Q: What does r²SCAN+rVV10 give for hydronium nitrate ((H₃O)NO₃) (R3, no. 146)?
A: The K0 is 18 GPa.

Q: What does r²SCAN+rVV10 give for tolovkite (IrSbS) (P2₁3, no. 198)?
A: The K0 is 158 GPa.

Task: estimate the r²SCAN result for SrNb2Si4O14 (Pc).
Answer: K0 86 GPa

Q: What does r²SCAN give for TiSn₃O₆ (R3, no. 146)?
A: The K0 is 30 GPa.